Calculated properties

RPBE-D3//r2SCAN+rVV10 run on adsorption of CF2 on fluorinated anatase TiO2(101) bearing 5.2 terminal and 5.2 bridging F per nm², coverage 0.86 per nm², reacted: CF3 (with F from the surface, on Ti) (remark: not checked against measurements; other products may be lower) finished: adsorption energy of the reacted state relative to the gas-phase molecule (negative if exothermic) = -0.33 eV
TASK run on missing O atom near the interface of amorphous HfO2 with amorphous Al2O3, 1.0 Å into the amorphous Al2O3 from interface 2, at a site bonded to 2 Al + 1 Hf (remark: one site in one model; a metastable level in HSE06; not converged with the cell's size; a lower structure may be missing; the same calculation in HSE06 missed its lab check) finished: +2/+1 trap level above the valence band edge of amorphous HfO2 = 4.04 eV
ωB97M-V//r2SCAN+rVV10 run on otherwise H-covered AlN(0001), reaction SiH4(g) + NH2* → NH(SiH3)* + H2(g) (exchange with a surface group; the molecule's Si atom gives one of its own H atoms to the leaving group, and takes the surface's) at a surface Al atom, H on three top atoms in four, a neighbouring Al bears H, 1.00 nm² cell (remark: not checked against measurements; the surface rearranged as it relaxed) finished: reaction energy after desorption of the gaseous product, relative to the separated reactants = -0.47 eV
LAK on r2SCAN geometries run on amorphous indium gallium zinc oxide with an atomic ratio of In:Ga:Zn = 1:1:4, O atom (bonded to 3 Zn at 1.87 to 1.96 Å), defect-free, quenched sample 2 (remark: such values missed their lab check; a learned potential made the glass) finished: ¹⁷O quadrupole coupling C_Q (eQV_zz/h) = 3.10 MHz
RPBE run on 4-atom W cluster on TiN(111) terminated by a complete NH layer at the positions of the next N layer, unreacted with the surface (remark: the same calculation in r2SCAN+rVV10 missed its lab check; a larger cell may hold a lower, longer shape; rests on an intact structure that is metastable against reacting with the surface; an idealized termination) finished: energy of the heaped or upright form less the flat-lying form = -4.01 eV
r2SCAN run on AlN (wurtzite), Lu content 33.3% of cation sites, (0001) film at +3% biaxial strain, one quasi-random Al32Lu16N48 cell (remark: not checked against measurements) finished: a-axis length = 3.415 angstrom, lattice parameter c = 4.949 angstrom
HSE06 run on an O vacancy with 2 N in place of 2 O beside it near the interface of amorphous SiO2 on amorphous InGaZnO4, 0.8 Å into the amorphous InGaZnO4 from interface 1 (remark: one site in one model; includes a wider rearrangement of the stack; an unsure charge correction; this method missed its lab check) finished: +4/0 trap level above the valence band edge of amorphous InGaZnO4 = 1.83 eV
optB88-vdW//rev-vdW-DF2 run on reaction Ir(MeCp)* → Ir(cyclo[C(CH2)CHCHCHCH])* + H* on Ir(111) (remark: the same calculation in rev-vdW-DF2 missed its lab check; the barrier may be too low, as DFT didn't follow the whole path) finished: ETS − EIS, with the adsorbed reactant as initial state = 0.98 eV
ωB97M-V//ωB97X-D3(BJ) run on gas-phase reaction Si(CH3)3(NHSi(CH3)3) + Si(OH)(OSiH3)3 → Si(CH3)3(OSi(OSiH3)3) + Si(CH3)3(NH2), second reactant: a molecular model of a lone silanol; surface modeled: silica (remark: not checked against measurements) finished: enthalpy of reaction at 298 K = -60.7 kJ/mol, Gibbs free energy of the products relative to the reactants at 100 °C and 1 bar = -56.4 kJ/mol, Gibbs free energy of the products relative to the reactants at 200 °C and 1 bar = -55.1 kJ/mol, Gibbs free energy of the products relative to the reactants at 300 °C and 1 bar = -53.8 kJ/mol, Gibbs free energy of the products relative to the reactants at 400 °C and 1 bar = -52.5 kJ/mol
scalar-relativistic ωB97M-V run on two-atom system of uncharged As and Bi in free space, lowest electronic state found, relative to the separate atoms (remark: not checked against measurements; lacks spin-orbit coupling, which matters here) finished: interaction energy at a separation of 1.1 Å = 150.3 eV, interaction energy at a separation of 1.2 Å = 96.70 eV, interaction energy at a separation of 1.3 Å = 62.72 eV, interaction energy at a separation of 1.4 Å = 40.55 eV, interaction energy at a separation of 1.5 Å = 25.74 eV, interaction energy at a separation of 1.6 Å = 15.72 eV
scalar-relativistic r2SCAN run on two-atom system of uncharged Si and Sb in free space, lowest electronic state found, head-on collision, by centre-of-mass energy (remark: not checked against measurements) finished: classical turning point at 1000 eV = 0.553 angstrom
rev-vdW-DF2 run on pristine m-ZrO2(-111), ordered monolayer of the phosphonic acid C4H11O3P (R-PO(OH)2 → RPO3H* + H*, R = butyl, H* on a surface anion), 2.25 molecules per nm², 1 per cell (remark: protons moved, so the layer isn't quite the equation's product) finished: number of gauche defects in the tails = 0 per cell, mean number of adsorbate–substrate bonds = 3 per molecule, mean d(O_mol–Zr_surf) = 2.19 angstrom
HSE06+rVV10 on r2SCAN+rVV10 geometries run on one Mn atom on free-standing pristine graphene (remark: not checked against measurements; assumes that the spin changes freely) finished: penetration barrier through the sheet from the landing site = 9.26 eV
RPBE run on isolated Ir adatom on Cu(110) under 3% biaxial compressive strain (remark: not checked against measurements; the adatom is metastable, as it's lower once it enters or rearranges the surface; the adatom is partly embedded, or the surface buckles under it) finished: surface migration energy by the hopping mechanism, easiest direction = 0.259 eV, activation energy for surface diffusion by hopping, second-lowest-barrier direction = 2.344 eV, energy barrier for the exchange mechanism with a surface atom = 0.031 eV
PBE0-D3(BJ)//ωB97X-D3(BJ) run on AlH + PH3 dissociation channel of the isolated AlH(PH3) molecule (remark: not checked against measurements) finished: bond dissociation energy at 0 K = 0.37 eV
B3LYP-D4/C-PCM run on third intermediate in the aqueous cleavage of the Si-O bond of SiF3-OSiH3 (a cluster model of SiO2) by OH⁻, 3 further explicit waters, etchant at 1 mol/L, associative path; at this point: adduct finished: d(Si–O) for the bond to the leaving group = 2.018 angstrom
HSE06 on r2SCAN geometries run on amorphous In-Ga-Zn oxide (In:Ga:Zn = 2:1:1), Zn atom (bonded to 4 O at 1.87 to 2.30 Å), defect-free, quenched sample 6 (remark: such values missed their lab check; a learned potential made the glass; the sign means little, as η is near 1) finished: ⁶⁷Zn quadrupolar coupling constant C_Q = -39.3 MHz
r2SCAN-D4//ωB97X-D3(BJ) run on dissociative electron ionisation of an isolated In(NH2)2 molecule into In(NH2)⁺, neutral NH2 and 2 outgoing electrons (remark: not checked against measurements) finished: 0 K thermochemical threshold energy = 9.11 eV
HSE06 on r2SCAN geometries run on amorphous InGaZnO4 of low density (4.75 g/cm³), O atom (bonded to 2 In and 1 Zn; 3.04 Å from the defect) at interstitial H (charge -1; as H on metal; nearest metals Zn at 1.6 Å, In at 2.5 Å, Zn at 2.7 Å, Zn at 3.0 Å and In at 3.1 Å) (remark: such values missed their lab check; a learned potential made the glass; usually not the lowest form at this charge; includes a lasting rearrangement of the glass) finished: ¹⁷O quadrupole coupling C_Q (eQV_zz/h) = 5.66 MHz
r2SCAN + Boltzmann transport with a constant mean free path run on Mo3S3Br [R-3], r2SCAN structure (remark: this method missed its lab check; a component's sign depends on the scattering that is assumed; the bands' parts of the mean Hall coefficient nearly cancel, so unequal scattering could change even its sign) finished: normal Hall coefficient at 295 K (low field along a, negative for n-type conduction) = 2.42 ×10⁻¹⁰ m³/C, ordinary weak-field Hall coefficient at 295 K with the field along the c axis (negative for electron-like carriers) = -0.615 ×10⁻¹⁰ m³/C, orientation-averaged normal Hall coefficient at 295 K (low field, negative for n-type conduction) = 1.41 ×10⁻¹⁰ m³/C
HSE06 ΔSCF on r2SCAN+rVV10 geometries run on amorphous Al2O3 with 7.2 OH groups/nm², Br atom (bonded to Si; Br-Si 2.21 Å; one of 2 alike) of intact adsorbed SiBr4, coverage 0.90 per nm² (remark: its lab check passed, but had no case like this; one small patch, and a learned potential made the glass; the surface is metastable, as it has a lower form; at best metastable, as a reacted form is lower) finished: Br 3d5/2 XPS binding energy referred to the vacuum level of the surface before adsorption and calibrated to a single measured peak = 74.62 eV
ωB97X-D3(BJ) run on gas-phase conversion of ZrF4 to ZrF3I via protonolysis by HI with release of HF finished: ΔSr(T = 298 K, P = 1 bar) = 7.6 J/(mol K), zero-point energy difference (products minus reactants) = 6.9 kJ/mol
binary-encounter-Bethe (BEB) theory on Hartree-Fock orbitals with an ωB97M-V threshold run on gaseous CoCp(CO)(PH3), name: carbonyl(cyclopentadienyl)(phosphine)cobalt (remark: not checked against measurements; its ionization threshold is unsure; Hartree-Fock's electronic state may differ from DFT's) finished: total electron impact ionisation cross-section at 8 eV = 0.314 Å², total electron impact ionisation cross-section at 10 eV = 0.870 Å², total electron impact ionisation cross-section at 12 eV = 1.62 Å², total electron impact ionisation cross-section at 15 eV = 3.07 Å², total electron impact ionisation cross-section at 20 eV = 6.79 Å², total electron impact ionisation cross-section at 30 eV = 13.0 Å²
ωB97M-V//ωB97X-D3(BJ) run on the gas-phase dissociative ionization e⁻ + ZnHEt → ZnEt + H⁺ + 2 e⁻ (remark: not checked against measurements) finished: 0 K thermochemical threshold energy = 16.79 eV
r2SCAN + T-matrix and Boltzmann transport run on c-Si, interstitial lithium atom, charge +1, no free-carrier scattering, 1e20 defects/cm³ (remark: this method missed its lab check on dopants that give free carriers) finished: LTC at 300 K with the defect modelled as massless and altering only the interatomic force constants = 139 W/m-K
ωB97M-V//ωB97X-D3(BJ) run on the gas-phase dissociative ionization e⁻ + SnF2(NH2) → SnF(NH2)⁺ + F + 2 e⁻ (remark: not checked against measurements) finished: 0 K thermochemical threshold energy = 11.97 eV
rev-vdW-DF2 run on an adlayer of SiF on Mo(321), 1.11 nm² cell finished: work function Φ at 0.9 nm⁻² = 4.77 eV, q_Bader per adsorbate (average, 0.9 nm⁻²) = -0.42 e, work function Φ at 3.6 nm⁻² = 5.66 eV, q_Bader per adsorbate (average, 3.6 nm⁻²) = -0.37 e, work function Φ at 5.4 nm⁻² = 6.05 eV, q_Bader per adsorbate (average, 5.4 nm⁻²) = -0.30 e
r2SCAN+rVV10 run on tetragonal ZrO2:Si (P42/nmc, Si at 6.25% of cations), clamped to the polar phase's (111) plane at -2% biaxial strain, in its own lowest orientation, one quasi-random Zr30Si2O64 cell finished: ⟨Z*⟩ of Si = 3.91 e, ⟨Z*⟩ of Zr = 5.38 e, ⟨Z*⟩ of O = -2.64 e
PBE0-D3(BJ) run on the gas-phase reaction GeH3(NHMe) → GeH4 + HN=CH2 (remark: not checked against measurements) finished: reaction enthalpy at 298 K = 111.2 kJ/mol, reaction entropy change at 298 K, 1 bar = 129 J/(mol K)
scalar-relativistic r2SCAN run on two-atom system of uncharged Al and Ar in free space, lowest electronic state found, spin-unrestricted finished: ⟨S²⟩(R = 2.6 Å) = 0.76, ⟨S²⟩(R = 2.8 Å) = 0.76, ⟨S²⟩(R = 3 Å) = 0.76, ⟨S²⟩(R = 3.25 Å) = 0.76
r2SCAN ΔSCF run on amorphous indium gallium zinc oxide with an atomic ratio of In:Ga:Zn = 2:3:1, O atom (neighbours Ga at 1.83 Å (which has 4 O), Zn at 1.95 Å (4 O), Zn at 1.98 Å (4 O); 2.85 Å from the defect) at an O vacancy holding one H (charge -1; as H on metal; the missing O was bonded to 1 In, 2 Ga and 1 Zn; nearest metals Zn at 1.5 Å, Ga at 1.8 Å, Ga at 2.1 Å, Zn at 2.6 Å and In at 3.6 Å) (remark: not checked against measurements; a learned potential made the glass; metals trap two of the electrons, and in HSE06 such forms are almost never as stable as charge +1; without the cell's charged background, about 0.2 eV higher per unit of positive charge) finished: oxygen 1s core-level binding energy minus its mean value in the film without defects = -0.41 eV
binary-encounter-Bethe (BEB) theory on Hartree-Fock orbitals with an ωB97M-V threshold run on gaseous SiH2(py), name: dihydrido(pyridine)silicon (remark: not checked against measurements) finished: total electron impact ionisation cross-section at 8 eV = 0.536 Å², total electron impact ionisation cross-section at 10 eV = 1.53 Å², total electron impact ionisation cross-section at 12 eV = 2.64 Å², total electron impact ionisation cross-section at 15 eV = 4.64 Å², total electron impact ionisation cross-section at 20 eV = 7.82 Å², total electron impact ionisation cross-section at 30 eV = 12.5 Å²